Computed values

When a surface Ni atom (bonded to 5 Si, and to Cl of the adsorbate; level with the adsorbate-free surface's top heavy atom) beside reacted SnCl4 (split into Cl2Sn (on Ni and Si) and 2 × Cl (on Si)) on clean NiSi(010) surface (indexed in Pnma with b as the shortest axis) (areal coverage of 0.89 per square nanometer) is calculated with RPBE ΔSCF on r²SCAN+rVV10 geometries (remark: its lab check passed, but had no case like this; the thin slab distorts; the surface is metastable, as it has a lower form; other products may be lower), the nickel 2p3/2 core-electron binding energy shift (ΔCEBE) from the same level in the substrate is -1.16 eV.